r2SCAN run on Y3NiIr2Al3 (P-62m) finished: bulk modulus B = 120 GPa
r2SCAN run on CrMn4Co3 (P4/mmm) finished: EFG tensor eigenvalue Vzz for Cr = -1.11 ×10²¹ V/m², EFG asymmetry parameter η at the Cr site = 0.00, size of the Cr NMR quadrupolar coupling CQ = 4.02 MHz, maximum chromium nuclear quadrupole resonance (NQR) frequency = 2.01 MHz
r2SCAN run on Ni3Pt4In (Pmma) finished: μ_0M_s = 0.36 T, Fermi-level spin polarization = -51 %
r2SCAN+rVV10 run on AlSb (F-43m) finished: density of states effective mass for electrons = 1.4 m₀, Nc at 300 K = 4.1e+19 cm^-3, energy of the next conduction band above the lowest one = 0.24 eV, valence-band hole effective mass = 0.38 m₀, hole DOS effective mass = 1.4 m₀, Nv at 300 K = 4.1e+19 cm^-3; vs experiment: hole mass = 0.4 m_e (zincblende, 300 K)
r2SCAN run on Ca2Ni3ZnGe4 (P-4m2) finished: real part of the relative permittivity at 633 nm = -5.7, imaginary part of the dielectric function at 633 nm = 11
r2SCAN run on EuCd2 (Imma) finished: volume per atom = 27.4 Å^3/atom
r2SCAN+rVV10 run on Rb2TaCl6 (I4/mmm) finished: absolute local spin moment on Ta including SOC = 0.51 μ_B
r2SCAN run on HfB12 (Fm-3m) (remark: metallic, and in good metals electrons carry most of the heat) finished: electronic contribution to the thermal conductivity at 300 K (Wiedemann–Franz law) = 25 W/mK, bulk/shear modulus ratio = 1.14, longitudinal wave velocity = 10.1 km s⁻¹, speed of sound (transverse waves) = 6.45 km s⁻¹, average sound velocity = 7.09 km s⁻¹, T_Debye = 1069 K, minimum lattice thermal conductivity = 3.3 W/mK
r2SCAN+rVV10 run on Gd3CBr5 (P-1) finished: nearest-neighbour spacing d(C–C) = 1.41 angstrom, Gd–C nearest-neighbor distance = 2.21 angstrom, Gd–Br nearest-neighbor distance = 2.79 angstrom
r2SCAN run on BaLa2Ti3O10 (Cmcm) finished: mh* (∥ a) = 1.2 m₀, c-axis hole effective mass = 4.9 m₀
r2SCAN+rVV10 run on C19H20Ru (P-1) finished: mean Bader atomic volume of ruthenium = 15.1 Å3, mean Bader atomic volume of carbon = 9.5 Å3, mean Bader atomic volume of hydrogen = 6.8 Å3
r2SCAN run on YHfN2 (R-3m) finished: mean Bader atomic volume of yttrium = 12.9 Å3, mean Bader atomic volume of hafnium = 11.2 Å3, mean Bader atomic volume of nitrogen = 13.7 Å3
r2SCAN run on Ba4SrMg5 (P4/mmm) finished: bulk modulus B = 17 GPa
r2SCAN run on Sc2Ti2O7 (C2/m) finished: EFG tensor eigenvalue Vzz for Sc = -2.49 ×10²¹ V/m², EFG asymmetry parameter η at the Sc site = 0.84, size of the Sc NMR quadrupolar coupling CQ = 13.2 MHz, maximum scandium nuclear quadrupole resonance (NQR) frequency = 2.62 MHz, EFG tensor eigenvalue Vzz for Ti = -1.07 ×10²¹ V/m², EFG asymmetry parameter η at the Ti site = 0.07
HSE06 run on Ba5PbS6 (C2/m) finished: theoretical energy gap = 3.06 eV
r2SCAN+rVV10 run on CsRbTiBr6 (P312) finished: Ti–Br nearest-neighbor distance = 2.52 angstrom, Rb–Br nearest-neighbor distance = 3.37 angstrom, Cs–Br nearest-neighbor distance = 3.56 angstrom
r2SCAN run on MgAl (Pmma) finished: worst-axis ρ0λ = 9.47 ×10⁻¹⁶ Ω m²
r2SCAN+U run on LiMnCrTi3(PO4)6 (R3) finished: volume per atom = 12.2 Å^3/atom
r2SCAN run on Pm6TeO12 (R-3) finished: density of states effective mass for electrons = 0.81 m₀, Nc at 300 K = 1.8e+19 cm^-3, energy of the next conduction band above the lowest one = 1.53 eV, valence-band hole effective mass = 3.8 m₀, hole DOS effective mass = 11 m₀, Nv at 300 K = 9.3e+20 cm^-3
r2SCAN+rVV10 run on AuGeSb (C2) finished: density of states at the Fermi level with spin-orbit coupling = 0.03 per eV per atom
r2SCAN run on RbNpGeO5 (C2/c) finished: hole mass 18° off the bc-plane normal = 11 m₀, b-axis hole effective mass = 40 m₀
r2SCAN run on Ir2NbGa (I4/mmm) finished: shear modulus μ = 89.1 GPa, Young modulus = 240 GPa, Poisson ratio (ν) = 0.35, ρ_calc = 15.1 g/cm3, modulus of hydrostatic compression = 266 GPa, universal anisotropic index = 1.4
r2SCAN run on Fe2Pd8Sb (C2/m) finished: net magnetic moment μ = 0.74 μ_B/atom
r2SCAN+rVV10 shifted to the HSE06 gap run on Tl3BrF2 (P21/m) finished: direct absorption edge (α = 1 μm⁻¹) = 3.78 eV, theoretical energy difference ΔE (absorption onset minus band gap) = 0.14 eV, direct absorption edge (α = 10 μm⁻¹) = 3.92 eV, α_dir(589 nm) = 0.00 per μm, limiting efficiency of a 0.5-micrometre-thick solar cell based on the direct absorption spectrum = 0.4 %